We ran r2SCAN+SOC on Zr4FeZn3 (P4/mmm) and found that its orbital moments (spins along c, Fe) is 0.040 μB and its orbital moments (spins along a, Fe) is 0.033 μB.
When tetragonal Fe4 Si4 Y1 Zr1 (P4/mmm) is calculated with r2SCAN+SOC, the orbital moments (spins along c, Y) is 0.006 μB, the orbital moments (spins along c, Zr) is 0.008 μB, the orbital moments (spins along c, Fe) is 0.064 μB, the orbital moments (spins along a, Y) is 0.012 μB, the orbital moments (spins along a, Zr) is 0.014 μB and the orbital moments (spins along a, Fe) is 0.063 μB.
We ran r2SCAN+SOC on tetragonal Al3 Co1 Pd2 (P4/mmm) and found that its orbital moments (spins along c, Co) is 0.028 μB, its orbital moments (spins along c, Pd) is 0.000 μB and its orbital moments (spins along a, Pd) is 0.002 μB.
We ran r2SCAN+SOC on tetragonal C1 Ca1 Fe2 Ga2 (P4/mmm) and found that its orbital moments (spins along [110], Fe) is 0.045 μB.